compound; space group; case; functional; remark; result
4H-silicon carbide; -; vanadium substitutional on silicon, polytype 4H, cubic (k) Si site, charge state +1, direction-averaged, carrier scattering of phonons omitted; HSE06 (partly with r2SCAN force constants) + T-matrix and Boltzmann transport; "the same calculation in r2SCAN missed its lab check on dopants that give free carriers; the defect's scattering is probably a little low; from a small supercell, whose images affect the defect strongly"; "defect concentration for a 10% reduction in lattice thermal conductivity at 300 K 8.5e+18 cm⁻³; defect concentration for a 50% reduction in lattice thermal conductivity at 300 K 1.5e+20 cm⁻³"
cubic diamond (carbon); -; substitutional sulfur atom, charge state +2, free-carrier scattering neglected; r2SCAN + T-matrix and Boltzmann transport; this method missed its lab check on dopants that give free carriers; "defect concentration for a 10% reduction in lattice thermal conductivity at 300 K 3.1e+18 cm⁻³; defect concentration for a 50% reduction in lattice thermal conductivity at 300 K 5.7e+19 cm⁻³"
indium gallium zinc oxide; R3m; hydrogen substitutional on oxygen, defects of charge +1 on oxygen sites surrounded by 1 Ga and 3 Zn, ordered structural model, phonon scattering by carriers ignored, mean over crystal directions; PBEsol (partly with r2SCAN force constants) + T-matrix and Boltzmann transport; "the same calculation in r2SCAN missed its lab check on dopants that give free carriers; the defect's scattering is probably a little low; the real, disordered material conducts heat much less well"; defect concentration for a 10% reduction in lattice thermal conductivity at 300 K 4.6e+19 cm⁻³
zinc-blende gallium arsenide; F-43m; yttrium substitutional on gallium, zero net charge; PBEsol (partly with r2SCAN force constants) + T-matrix and Boltzmann transport; "the same calculation in r2SCAN missed its lab check; from a small supercell, whose images affect the defect strongly"; "defect concentration for a 10% reduction in lattice thermal conductivity at 300 K 3.3e+18 cm⁻³; defect concentration for a 50% reduction in lattice thermal conductivity at 300 K 9.4e+19 cm⁻³"
bixbyite indium oxide; Ia-3; titanium substitutional on indium, C2 site of the In sublattice, net charge +1, ignoring scattering by free electrons and holes; HSE06 (partly with r2SCAN force constants) + T-matrix and Boltzmann transport; "the same calculation in r2SCAN missed its lab check on dopants that give free carriers; the defect's scattering is probably a little low"; defect concentration for a 10% reduction in lattice thermal conductivity at 300 K 2e+20 cm⁻³